Calculated properties

We ran TASK on interstitial H near the Si(111)/SiO2 interface (3.4 Å into the amorphous SiO2 from interface 1, bonded to 1 O at charge +1, bonded to 1 Si at charge -1) (remark: one site in one model; one charge is only metastable; includes a wider rearrangement of the stack; its rebonding leaves an atom further out short of a bond; the H stays a proton, with its electrons on the stack's own atoms; the same calculation in HSE06 missed its lab check) and found that its transition level above valence band of Si (0/-1) is -0.13 eV.

We ran r²SCAN on nitrogen vacancy near the Si3N4/Si(111) interface (3.2 Å into the amorphous Si3N4 from interface 1, at a site bonded to 3 Si) (remark: one site in one model; the same calculation in HSE06 missed its lab check) and found that its transition level above valence band of Si (+1/0) is 0.05 eV and its transition level above valence band of Si (0/-1) is 0.67 eV.

We ran HSE on a Si vacancy near the interface of HfO2/SiO2 on Si(110) (2.7 Å into the Si from interface 4, the lower (110) face of Si against SiO2, at a site bonded to 4 Si) (remark: one site in one model; this method missed its lab check) and found that its transition level above valence band of Si (-1/-2) is 1.09 eV, its transition level below conduction band of Si (-1/-2) is 0.03 eV, its transition level above valence band of amorphous HfO2 (-1/-2) is 3.67 eV, its transition level below conduction band of amorphous HfO2 (-1/-2) is 1.88 eV, its transition level above valence band of amorphous SiO2 (-1/-2) is 4.68 eV and its transition level below conduction band of amorphous SiO2 (-1/-2) is 2.79 eV.